According to HISS, Lu on Hf's site next to Lu on Hf's site in monoclinic HfO2 (P21/c) (net spin 0 μB at charge 0 and 1 μB at charge -1, in a metastable form at charge -1) (remark: one charge is never the lowest (negative U); this method missed its lab check) has an acceptor ionization energy (0/−) of 1.99 eV and a (0/−) level's depth below the conduction band minimum of 4.58 eV.
According to rev-vdW-DF2, the reaction Al(CH3CH(CH2)CH3)2(dmap)* → Al(CH3CH(CH2)CH3)2* + dmap* on Al-terminated Ni2Al3(10-11) (dmap: 1-dimethylamino-2-propoxide) (remark: this method puts whole depositions too far uphill) has a reaction energy relative to isolated adsorbed species, without coadsorbate interactions of -0.29 eV.
According to RPBE//rev-vdW-DF2, the reaction Ir(Me-amd)(CO)2* → Ir(CO)2* + Me-amd* on Ir(111) precovered with 15.5 Zn per nm² (1.61 nm² cell, Me-amd: N,N'-dimethylacetamidinate) (remark: DFT didn't follow the whole path; the reactant is unbound in this method, so this means little) has a forward barrier E<sub>a</sub>,fwd, referenced to the adsorbed reactant of 0.42 eV.
According to DFT-r2SCAN, O-doped AlAs (F-43m, 3.4×10²⁰ cm⁻³, 1.56% of As sites substituted) (neutral dopants in a periodic supercell, lattice constants fixed at the undoped r2SCAN values, 3m site symmetry, without SOC) (remark: not checked against measurements; one dopant per cell can't show mixed charge states) has a number of free carriers per dopant atom in the host bands of 0.00.
According to r²SCAN-D4/SMD//B3LYP-D4, attack by two HF(aq) on the SiN_x model cluster Si(NH<sub>2</sub>)(OH)<sub>2</sub>-N(SiH<sub>3</sub>)<sub>2</sub> with rupture of the Si–N bond (3 more waters included explicitly, 1 mol dm⁻³ etchant with its components already associated, proceeds associatively) (remark: this method missed its lab check) has a Gibbs energy of the third reaction intermediate (adduct) minus the summed Gibbs energies of the individual reactants at 25 °C of -44.8 kJ/mol, a ΔG(isolated reactants → TS4 with 3 H transfers) at 25 °C of -21.8 kJ/mol, a ΔG(separated reactants → adduct Int4) at 25 °C of -58.3 kJ/mol, a ΔG of TS5 (Si–N cleavage) vs. separated reactants at 25 °C of -46.4 kJ/mol and a Gibbs energy ΔG of the post-reactive complex relative to the reactants at infinite separation (25 °C) of -95.9 kJ/mol.
According to DFT-r2SCAN, the polar Pca2₁ phase of Hf<sub>0.25</sub>Zr<sub>0.75</sub>O<sub>2</sub> with 6.25 cat.% La and compensating vacancies on 1.56% of O sites (σ = 0, single SQS configuration, Zr<sub>23</sub>Hf<sub>7</sub>La<sub>2</sub>O<sub>63</sub>) (remark: not checked against measurements) has a bulk modulus (Voigt–Reuss–Hill average) of 192 GPa and a shear modulus G (VRH) of 96 GPa.
At the DFT-HSE06 level, Li on Ga's site next to S on N's site in wurtzite GaN (P63mc) (charge 0, spin 1/2, about Cs symmetry, nucleus: Ga with 4 N at 1.92 to 1.97 Å, 1.97 Å from the atom with the most spin) shows a ⁶⁹Ga nuclear quadrupole coupling eQV_zz/h of 19.7 MHz, a η<sub>Q</sub> of 0.31, a Voronoi atomic spin population ρ of -0.002 electrons, a net s-electron spin within the atom's projector augmented-wave sphere of -0.005 electrons, a PAW-sphere p spin population of the atom of -0.008 electrons and a d-projected spin magnetization within the atom's PAW sphere of 0.011 electrons.
According to DFT-r2SCAN, O interstitial near the amorphous HfO<sub>2</sub>/amorphous Al<sub>2</sub>O<sub>3</sub> interface (4.9 Å deep in the a-Al<sub>2</sub>O<sub>3</sub> layer measured from interface 1, with bonds to 2 Al and 1 O when charged 0, and to 3 Al when charged -2) (remark: one site in one model; shallow levels aren't counted; the defect moves or rebonds away from this site; its depth differs with its charge) has an equilibrium charge state for E<sub>F</sub> = E<sub>VBM</sub> of a-HfO<sub>2</sub> of 0.00 e and a q(E<sub>F</sub> = E<sub>CBM</sub>), a-HfO<sub>2</sub> of -2 e.
At the ωB97M-V/SMD//B3LYP-D4 with 12 explicit outer waters level, [Al(C<sub>8</sub>H<sub>4</sub>O<sub>4</sub>)(H<sub>2</sub>O)<sub>4</sub>]⁺(aq) (octahedral, singlet, ligand bound by 2 carboxyl O; ligand, in any protonation state: phthalate) shows a net intrinsic atomic orbital charge of the outer-sphere water molecules of 0.49 e.
At the optB86b-vdW on r²SCAN geometries level, solute Ag atoms in orthorhombic TiSi<sub>2</sub> (Cmcm) (chemical potentials bounded by the elemental phases or spontaneous vacancy formation, competing compounds not considered) (remark: the same calculation in r2SCAN missed its lab check) shows an equilibrium E<sub>a</sub> for Si-vacancy-assisted diffusion from the ground-state site, Ti-rich of 0.84 eV and an equilibrium E<sub>a</sub> for Si-vacancy-assisted diffusion from the ground-state site, Si-rich of 1.69 eV.
According to HSE06-D3(BJ)//r²SCAN+rVV10 with a CCSD(T) cluster correction, the etch step (*O)2SiF2 + HF(g) + NH3(g) → (*O)SiF3 + *OH + NH3(g) (HF breaking the Si-O back bond, with NH3 as the proton's relay; once the site has reacted with 1 HF) on amorphous SiO<sub>2</sub> with a surface F coverage of 4.1 nm⁻² (Si site with initial bond lengths Si-F 1.56, 1.57 Å and Si-O 1.60, 1.60 Å, breaking the 1.60 Å bond, 1.45 nm² cell) (remark: r2SCAN+rVV10 missed its lab check on barriers; one patch of a glass that a learned potential made; one site of one small amorphous model; the surface is metastable, as it has a lower form) has a barrier height referenced to an intermediate of 0.35 eV, a transition-state energy relative to the separated reactants of -0.77 eV, a reverse barrier from an intermediate of 0.52 eV and an effective barrier (largest energy rise from an earlier to a later state along the pathway, including desorption) of 0.70 eV.
At the rev-vdW-DF2 level, Ta substituting for one N atom in the first atomic plane of the N-terminated (10-11) surface of TaN in the ε phase (Ta shifts off the site during geometry optimization) (remark: this method missed its lab check on pure metals; reference state: metastable, as a structure with a displaced host atom lies over 1 eV lower) shows an impurity segregation energy, E(this site) − E(same site type 4.8 Å deep) of -6.23 eV.
According to DFT-r2SCAN, a Ga atom (bonded to 4 O; to 5 O without the defect; 3.50 Å from the defect) at an O vacancy holding two H (charge 0; as two H on metals; the missing O was bonded to 2 In and 2 Ga; nearest metals Ga at 1.6 Å, Ga at 1.9 Å, In at 2.9 Å, In at 3.4 Å and In at 3.5 Å) in amorphous multicomponent oxide with In, Ga and Zn cations in a mole ratio of 3:2:1 (remark: such values missed their lab check; a learned potential made the glass; includes a lasting rearrangement of the glass) has a C_Q (e²qQ/h) of ⁷¹Ga of 24.3 MHz and an asymmetry parameter η of the electric field gradient tensor of 0.29.
According to HSE06-D3(BJ)//r²SCAN+rVV10, the reaction Zr* + 4 F* + 3 H2O(g) → ZrF(OH)3(g) + 3 HF(g) at the added Zr atom (originally bonded to 6 F) on β-phase ZrF<sub>4</sub>(100) with a single added ZrF<sub>4</sub> unit (1.54 nm² supercell) (remark: r2SCAN+rVV10 missed its lab check on which materials etch) has an energy change of the overall reaction per etched atom of 3.22 eV.
At the ωB97M-V/C-PCM//B3LYP-D4 level, the aqueous process yielding P(O)(OH)<sub>2</sub>(OGeF<sub>2</sub>(OH)) + SiH<sub>3</sub>(OH) from H<sub>3</sub>PO<sub>4</sub> + GeF<sub>2</sub>(OH)(OSiH<sub>3</sub>) (undissociated solutes at 1 mol L⁻¹ in pure water, no explicit solvent molecules) (remark: checked against only a few measurements) shows a reaction Gibbs energy Δ<sub>r</sub>G at 25 °C of 23.2 kJ/mol.
At the HSE06 on r²SCAN geometries level, an O atom (bonded to 1 In and 3 Zn; 3.87 Å from the defect) at interstitial H (charge -1; as a hydroxyl; nearest metals Zn at 2.2 Å, In at 2.4 Å, In at 2.6 Å, Zn at 2.7 Å and Zn at 2.8 Å) in amorphous In-Ga-Zn oxide (In:Ga:Zn = 2:1:3) (remark: such values missed their lab check; a learned potential made the glass; it may ionize in a larger cell; metals trap two of the electrons, and in HSE06 such forms are almost never as stable as charge +1; the sign means little, as η is near 1) shows a C_Q(¹⁷O) of 1.75 MHz.